HSE06 gives Sm4N2S3 [C2/m] (remark: 4f levels left out) a theoretical bandgap energy of 2.12 eV.
r2SCAN+rVV10 predicts that orthorhombic LaIrIn4 [#63] has a second-largest principal plasma energy ħω_p as a fraction of the largest of 0.79, a fraction of incident solar radiation absorbed by a flat surface of 38 %, a luminous transmittance in daylight (200 nm film) of 0.00 %, a plasmonic figure of merit −ε′/ε″ at 555 nm of 0.15, an optical reflectance for 555 nm light of 55 % and a 555 nm reflectivity contrast between light polarizations of 3 points.